Simulation summary

SrCaAsI (space group Pmm2), +1% biaxial strain in the (001) plane, other dimensions held by optB88-vdW => calculated minimum vertical band gap 0.992 eV
Bi$_2$SeTe$_2$ (space group R$\bar{3}$m, no. 166), (0001) in-plane biaxial strain of -1% by DFT-LDA (remark: doubtful: the gap is so narrow that the bands may be crossed or inverted) => calculated minimum vertical band gap 0.023 eV [measured: unstrained Bi2SeTe2 (R-3m): band gap 0.29 eV (maximum of Bi2Te3-Bi2Se3 alloy series, near this composition)]
GeZrO4 (space group P-4m2), on the lattice of HfZrO4 by HSE03 => calculated minimum vertical band gap 1.179 eV
Cd$_2$Mg$_3$S$_3$Se$_3$Zn (space group Cm, no. 8), uniaxial [010] strain of -3% by GGA-PBEsol => calculated minimum vertical band gap 1.506 eV
GeO$_6$PbTi$_2$ (space group I4mm, no. 107), (001) in-plane biaxial strain of -3% by HSE03 => calculated minimum vertical band gap 3.600 eV
Ba2Si (space group Fm-3m) by HSE => calculated minimum vertical band gap 0.328 eV
cubic O$_3$W, +2% equibiaxial strain in (001), other strain components zero by GGA-PBE => calculated minimum vertical band gap 1.521 eV [measured: unstrained O3W (P21/c): smallest direct gap 3.5 eV (direct optical gap, photoelectrochemical)]
ZrSSe (space group C2/m), +0.75% uniaxial strain along [010] by HSE06@PBE => calculated minimum vertical band gap 1.330 eV
MgOS (space group R3m, no. 160), (0001) in-plane biaxial strain of -0.8% by HSE => calculated minimum vertical band gap 0.497 eV
K$_2$NbO$_6$Sb (space group P4/mmm, no. 123) by PBE0@PBE => calculated minimum vertical band gap 3.628 eV
In$_2$N$_7$Sc$_5$ (space group C2/m, no. 12), (001) in-plane biaxial strain of -0.75% by PW91 => calculated minimum vertical band gap 0.872 eV
S$_5$SeSn$_3$ (space group P3m1, no. 156) by GGA-PBE => calculated minimum vertical band gap 1.197 eV
InGe2SbTe5 (space group P3m1) by r²SCAN+rVV10 => calculated minimum vertical band gap 0.691 eV
As$_2$Ga$_3$P (space group Cm, no. 8), uniaxial [010] strain of -1% by HSE06@PBE => calculated minimum vertical band gap 1.334 eV
GeN$_4$Si$_2$ (space group Imma, no. 74), +1.6% equibiaxial strain in (001), other strain components zero by HSE06@PBE => calculated minimum vertical band gap 3.025 eV
W3MoS5Se3 (space group P3m1) by HSE => calculated minimum vertical band gap 1.621 eV